Calculations on zinc-blende SnGe with PET-MAD-S 1.6 (machine-learned potential) yield a ΔE_mix vs. Fd-3m Ge and Fd-3m Sn of 23.69 meV/atom. Calculations on monoclinic La3H2FCl6 in Cm with SevenNet-l3i5+D3(BJ) (machine-learned potential) yield a G_Hill of 15.04 GPa, a VRH-averaged elastic modulus E of 39.09 GPa, an ω_max(Γ) of the simulation cell of 1326 cm^-1, a ΔH_mix relative to LaHCl2 (R3m) and LaFCl2 (R3m) of -0.856 meV/atom and a Hill-averaged Poisson ratio of 0.299. With DFT-HSE06, we obtain for rhombohedral Pt2AgB in R3m a calculated VBM–CBM gap of 0.00 eV. Calculations on monoclinic Rb2I2BrCl in Cm with DFT-PBEsol yield an a-axis lattice constant of 22.85 angstrom, a unit cell dimension b of 4.710 angstrom, a c-axis lattice parameter of 4.690 angstrom, a crystal density of 3.555 g cm⁻³, a mean nearest-neighbour distance of 3.046 angstrom and a mean separation ⟨d⟩ between rubidium and its 5 closest neighbors of 3.358 angstrom. With DD-PBE0, we obtain for WO3 in Pm-3m a calculated VBM–CBM gap of 1.53 eV. When WO3 (P21/c) is measured, the band gap is 2.7 eV. Calculations on monoclinic SnMo2S5Se in Cm (-1% isotropic strain within the (001) plane) with r2SCAN+rVV10 yield a wavenumber of the lowest-lying optical phonon at the Brillouin zone centre (negative if imaginary) of 78.81 cm^-1. Calculations on triclinic AlPOTe3 in P1 with MACE-MPA-0 (machine-learned potential) yield a B0 of 19 GPa. Calculations on hexagonal cesium orthoborate (Cs3BO3) in P63/m with HLE16 yield a calculated VBM–CBM gap of 1.49 eV. With DFT (LDA), we obtain for hexagonal Rh3Ni in P-6m2 (remark: not the ground state; doubtful) an E_f of 0.08 eV/atom. Calculations on rhombohedral NaAgBr2 in R-3m with DFT-r2SCAN yield a static dielectric constant ε0 of 8.8. With DFT-PBEsol, we obtain for cubic perovskite BaMoO3 in Pm-3m a density of states within about 0.2 eV of the Fermi energy of 0.365 states/eV per atom. Calculations on rhombohedral niobium disulfide (NbS2) in R-3m with HSE06+D3(BJ) yield a volume per atom of 18.4 A^3/atom. Calculations on FePdCu2 in P4mm (+1% uniaxial strain along [100]) with DFT-PBEsol yield a density of states within about 0.2 eV of the Fermi energy of 0.608 states/eV per atom, a Fermi velocity averaged over the Fermi surface of 4.256 10⁵ m/s, an electron spin polarization in an energy window around EF of -43.37 %, a maximum spin magnetic moment on a single atom of 2.759 μB, an E(ε) − E(0) of 0.658 meV/atom and a uniaxial tensile stress (negative in compression) of 1.511 GPa. Calculations on monoclinic bismuth(III) selenide (Bi2Se3) in P21/m (-4.5% equibiaxial strain in (100), other strain components zero) with BLYP yield an E(ε) − E(0) of 28.51 meV/atom and a half-trace of the in-plane stress tensor (compression negative) of -3.000 GPa. With DFT-PBEsol, we obtain for monoclinic Cu2Al2STe3 in C2 an effective mass of electrons of 0.16 m0. Calculations on TiGeO4 in Cmmm (-1.5% uniaxial strain along [001]) with GLLB-SC yield a calculated smallest valence-to-conduction band gap at the same k-point of 3.183 eV. With DFT-r2SCAN, we obtain for cubic NbW3 in Fm-3m an elastic stiffness c44 of 109.9 GPa, a Hill-averaged Poisson ratio of 0.307, a longitudinal sound velocity vl (polycrystalline) of 5.247 km s⁻¹, a polycrystalline shear wave velocity of 2.767 km s⁻¹ and a Debye temperature from elastic constants of 362.9 K. Calculations on orthorhombic Zr5Si in Cmmm (lattice parameters set to Ta5Si values) with DFT-HSE06 yield a calculated VBM–CBM gap of 0.00 eV. Calculations on α-tin monosulfide (+3% equibiaxial strain in (001), other strain components zero) with MACE-MPA-0 (machine-learned potential) yield an E(ε) − E(0) of 6.983 meV/atom and a half-trace of the in-plane stress tensor (compression negative) of 1.358 GPa. Calculations on tetragonal TiRhNi2 in I4/mmm (lattice parameters set to TiRhCu2 values) with PBEsol+SOC yield a density of states within about 0.2 eV of the Fermi energy of 1.131 states/eV per atom, a maximum spin magnetic moment on a single atom of 0.407 μB and a largest orbital moment magnitude on any atom of 0.042 μB. Calculations on tetragonal HfPd6Zn in P4/mmm (+0.75% isotropic strain within the (001) plane) with HISS yield a density of states within about 0.2 eV of the Fermi energy of 0.369 states/eV per atom, an E(ε) − E(0) of 0.777 meV/atom and a half-trace of the in-plane stress tensor (compression negative) of 1.249 GPa. With revTPSS, we obtain for cubic Mg2NiAu in Fm-3m (lattice parameters set to Mg2NiCu values) a magnetic moment of 0.00 μ_B/atom. With DFT-HSE06, we obtain for tetragonal Tl2PBi in I-42d an E_f of 0.19 eV/atom. With DFT-r2SCAN, we obtain for trigonal ScAgS2 in P3m1 a crystal density of 4.314 g cm⁻³, a mean nearest-neighbour distance of 2.511 angstrom, an a-axis lattice constant of 3.779 angstrom, a c-axis lattice parameter of 6.752 angstrom and an average nearest-neighbor distance at the 4-coordinate Ag site of 2.601 angstrom.